DFT results

ordered Mg0.5Cd0.5O [P4/mmm] was studied in DFT-PBE, where its calculated E_gap equals 0.41 eV.